DFT results

According to r2SCAN meta-GGA, Au2SbTe [No. 160] has a formation energy per atom of -0.03 eV per atom.

At the r2SCAN+rVV10 level, Sn2TeSe2 [No. 166] shows a formation energy per atom of -0.33 eV per atom.